First-principles data

## the gas-phase dissociative electron attachment e⁻ + TaO2I → TaOI⁻ + O
B2GP-PLYP-D3(BJ)//ωB97X-D3(BJ) results
remark: not checked against measurements
thermochemical threshold energy at 0 K: 5.27 eV

## dissociative ionization of gas-phase CHFBr by electron impact to give CHBr⁺ + F + 2e⁻
CCSD(T)//ωB97X-D3(BJ) results
remark: not checked against measurements
thermochemical threshold energy at 0 K: 13.71 eV

## gas-phase dissociative ionization e⁻ + Ge(OH)(OtBu) → Ge(OH) + OtBu⁺ (rearranged) + 2 e⁻
B2GP-PLYP-D3(BJ)//ωB97X-D3(BJ) results
remark: not checked against measurements
thermochemical threshold energy at 0 K: 9.95 eV

## gas-phase ion-pair formation e⁻ + SiMe2(OSiH3) → SiMe2⁺ + SiH3O⁻ + e⁻
ωB97M-V//ωB97X-D3(BJ) results
remark: not checked against measurements
thermochemical threshold energy at 0 K: 8.97 eV

## gas-phase DI process e⁻ + Ge(SiCl3)Cl3 → 2e⁻ + GeCl3⁺ + SiCl3
r²SCAN-D4//ωB97X-D3(BJ) results
remark: not checked against measurements
thermochemical threshold energy at 0 K: 11.27 eV

## dissociative (e,2e) ionization of gas-phase AlH(CF3) to CF3⁺ and neutral AlH
CCSD(T)//ωB97X-D3(BJ) results
remark: not checked against measurements
thermochemical threshold energy at 0 K: 10.90 eV

## gas-phase dissociative ionization e⁻ + tBuOH → tBu⁺ + OH + 2 e⁻, parent molecule: tert-butanol
B2GP-PLYP-D3(BJ)//ωB97X-D3(BJ) results
remark: this method's mean absolute error is over its lab check's limit
thermochemical threshold energy at 0 K: 10.65 eV

## gas-phase dissociative ionization e⁻ + SiCl2(NHMe2) → SiCl(NHMe2) + Cl⁺ + 2 e⁻
B2GP-PLYP-D3(BJ)//ωB97X-D3(BJ) results
remark: not checked against measurements
thermochemical threshold energy at 0 K: 17.30 eV